DFT results

Pt5Se8Te2 (P-3m1), neutral Se-on-Pt antisite (site 2 of 3), 45-atom cell by r2SCAN+rVV10 → mean density of states in a window of roughly ±0.4 eV centred on E<sub>F</sub> 0.276 states/eV per atom
CsCaI3 (Cmcm), Br substituting for I (5-fold site), 1 in 18 by DFT (PBEsol) → substitutional energy -0.5 eV
Cu<sub>3</sub>VSe<sub>2</sub>Te<sub>2</sub> (Cmm2, No. 35), neutral vanadium antisite on the Te site, 32-atom host supercell, chemical potentials taken from the elemental phases by PET-OMat-S (machine-learned potential) → energy of formation 4.3 eV
Ga<sub>3</sub>As<sub>2</sub>Sb (P-4m2, No. 115), neutral V<sub>Ga</sub> center (site 2 of 3), 24-atom host supercell by HSE06 hybrid DFT → calculated energy of the lowest unoccupied state relative to the highest occupied state 0.000 eV
BaAl<sub>2</sub>Ti<sub>2</sub>O<sub>8</sub> (P-3, No. 147) by HSE06 hybrid DFT → calculated band gap 6.6 eV
K2Cd2STeSe (Cm) by r2SCAN meta-GGA → V/N 32 Å^3/atom
Mg<sub>3</sub>Au<sub>2</sub>In (Pmc2<sub>1</sub>, No. 26), Zn<sub>In</sub> center, 1 in every 4 substituted by r2SCAN+SOC (remark: doubtful: it includes the strain energy of another functional's geometry) → substitutional energy 0.2 eV
BaSrGeAs<sub>2</sub> (P2<sub>1</sub>, No. 4) by PBEsol+D3(BJ) → V/N 27 Å^3/atom
BaIn<sub>4</sub>Ge<sub>2</sub> (P4<sub>2</sub>/mnm, No. 136), (001)-oriented surface, thickness t = 11.2 Å by SOGGA → electron work function 3.7 eV
Ta<sub>5</sub>Co (C2/m, No. 12), (100)-oriented surface, thickness t = 9.6 Å by r2SCAN meta-GGA (remark: doubtful: it includes the strain energy of another functional's geometry) → specific surface energy 2.8 J/m2
VPt<sub>8</sub> (I4/mmm, No. 139) by HISS → calculated band gap 0.0 eV
Ga4NPAs2 (I-42m) by mBEEF → V/N 19 Å^3/atom